Calculated properties

[PBEsol] Pd5Pt3Se8 (P1, No. 1): excess enthalpy over a mechanical mixture of P42/m PdSe and P42/m PtSe = -1.905 meV/atom